{"compound": "Cs2Sn2BrCl5", "space_group": "Cm", "method": "r2SCAN", "directional harmonic mean hole mass ⟨1/mh*⟩⁻¹ [m_e]": 0.862}
{"compound": "Y3Ni2CuAl3", "space_group": "No. 189", "method": "HSE06", "near-Fermi-level density of states (DOS, window half-width ≈ 0.2 eV) [states/eV per atom]": 0.512}